First-principles data

1. Na3Pt10Si5 (R32): DFT (r2SCAN) computed band gap 0.00 eV
2. Ba2SrF6 (Immm): GW (G₀W₀@r²SCAN) computed band gap 10.55 eV
3. NaTlSO4 (P31c): hybrid DFT (HSE06) computed band gap 5.62 eV
4. BaAg2GeTe4 (I222): hybrid DFT (HSE06) computed band gap 0.00 eV